Computed values

hydroxylated wz-ZnO(0001) (5.6 μ-OH nm⁻²), F atom (bonded to 2 Zn of the surface) of reacted NF3 (split into NO (with O from the slab, on O) and 3 × F (on Zn)), adsorbate coverage of 0.92 per nm² by r2SCAN+rVV10 (remark: the slab has an unscreened polarization field; other products may be lower) => d$_{min}$(F_ads–Zn_surf) 2.11 Å, largest F(adsorbate)–Zn(surface) bond distance 2.13 Å, Δz above the uppermost heavy atom of the adsorbate-free surface 0.0 Å